When the bimolecular gas-phase abstraction step CH₃ + RuCl₄ → CH₃Cl + RuCl₃ is calculated with ωB97M-V//ωB97X-D3(BJ) (remark: this method missed its lab check on activation energies; a ground state's spin is unsure), the activation enthalpy at 298 K (from separated reactants, quartet path) is -40.8 kJ/mol.

We ran HSE06+D3(BJ)//r²SCAN+rVV10 on a cluster of 6 Mg atoms on the bare monoclinic HfO₂(-111) surface (lowest-energy structure found, unreacted with the surface) (remark: the same calculation in r2SCAN+rVV10 missed its lab check; a larger cell may hold a lower, longer shape) and found that its binding energy per atom against free atoms (positive if bound) is 1.27 eV and its energy to split into adsorbed clusters of 4 and 2 atoms is 0.80 eV.

When a C dangling bond (backed by three C) near the SiO₂/diamond(111) interface (0.7 Å into the diamond from interface 1, total charge 0, reaction: C• + H2O → C-OH + H) is calculated with r²SCAN + transition-state theory with a kT/h prefactor (remark: one path at one site in one model; an end point may not be fully relaxed; not checked against measurements), the log10 of the zero-point-corrected forward rate per second (at 125 °C) is -24.8, the log10 of the zero-point-corrected forward rate per second (at 400 °C) is -9.2, the log10 of the zero-point-corrected reverse rate per second (at 125 °C) is 4.6 and the log10 of the zero-point-corrected reverse rate per second (at 400 °C) is 8.2.

We ran RPBE at r²SCAN's lattice on the Sc_Al–Nᵢ pair in wurtzite aluminum nitride (charge -3, Cs symmetry, local vibrational mode: the 3rd highest of 3, mostly of atoms other than the defect's N) and found that its harmonic wavenumber (72-site cell, one k-point) is 1019 cm-1.